DFT results

r2SCAN+rVV10 run on (100) Mo2Tc surface (No. 139) finished: E_vac − E_F = 4.06 eV
DFT-r2SCAN run on Li3Cu2Zn4 (P-3m1), (01-12) surface finished: E_vac − E_F = 3.52 eV
DFT-r2SCAN run on ThCoSi (P63/mmc), (11-24) surface finished: E_vac − E_F = 3.16 eV
r2SCAN+rVV10 run on (111) Gd2RhIrB4 surface (No. 11) finished: E_vac − E_F = 3.49 eV
DFT-PBEsol run on (001) Rb2Zn2P2Cl surface (No. 139) finished: E_vac − E_F = 5.51 eV
DFT-r2SCAN run on LiCu2Sn (Fm-3m), (221) surface finished: E_vac − E_F = 3.83 eV
DFT-r2SCAN run on Zr6RuOs2 (I4/mmm), (109) surface finished: E_vac − E_F = 4.21 eV
DFT-r2SCAN run on (010) Ca2Pd2Sn surface (No. 15) finished: E_vac − E_F = 3.47 eV
r2SCAN+rVV10 run on (20-1) PdV2Se6 surface (No. 12) finished: E_vac − E_F = 5.30 eV
DFT-PBEsol run on HfCuSi (Pnma), (001) surface finished: E_vac − E_F = 4.61 eV
r2SCAN+rVV10 run on HfOsTe (F-43m), (100) surface finished: E_vac − E_F = 3.74 eV
DFT-r2SCAN run on (010) Ta6O surface (No. 70) finished: E_vac − E_F = 3.59 eV
DFT-r2SCAN run on γ-TiCu (P4/nmm), (110) surface finished: E_vac − E_F = 4.46 eV
DFT-PBEsol run on W2MoTc (Fm-3m), (211) surface finished: E_vac − E_F = 4.40 eV
DFT-r2SCAN run on (221) TiTaRe2 surface (No. 123) finished: E_vac − E_F = 4.22 eV
DFT-r2SCAN run on Mg2ZnGa (I4/mcm), (210) surface finished: E_vac − E_F = 3.82 eV
DFT-r2SCAN run on Y4BiO4Te (P4/mmm), (001) surface finished: E_vac − E_F = 5.49 eV
DFT-r2SCAN run on Sc2TcNi (P4/mmm), (102) surface finished: E_vac − E_F = 3.90 eV
DFT-r2SCAN run on (11-2) TiFe2BeSi2 surface (No. 12) finished: E_vac − E_F = 4.31 eV
DFT-r2SCAN run on (010) DyMgB4 surface (No. 65) finished: E_vac − E_F = 2.98 eV
DFT-r2SCAN run on FeB-type HfB (Pnma), (211) surface finished: E_vac − E_F = 3.58 eV
r2SCAN+rVV10 run on AgGe2P3 (Cmc21), (110) surface finished: E_vac − E_F = 4.87 eV
DFT-r2SCAN run on Mg5Cd2Ga (I4/mcm), (001) surface finished: E_vac − E_F = 3.83 eV
DFT-r2SCAN run on Sc2ZrN2Se (P-3m1), (01-13) surface finished: E_vac − E_F = 3.16 eV